Calculations on La3Zn [P4/mmm, tetragonal] with r2SCAN meta-GGA yield a reflectivity at 450 nm of 67 %, a reflectivity at 550 nm of 63 %, a reflectivity at 633 nm of 62 % and a reflectivity at 650 nm of 62 %.
With r²SCAN+rVV10, we obtain for BNH2Br2 [Cmc21, orthorhombic] a mean atoms-in-molecules (AIM) basin volume for B of 2.7 Å³, a mean atoms-in-molecules (AIM) basin volume for N of 12.3 Å³, a mean atoms-in-molecules (AIM) basin volume for H of 3.3 Å³ and a mean atoms-in-molecules (AIM) basin volume for Br of 38.6 Å³.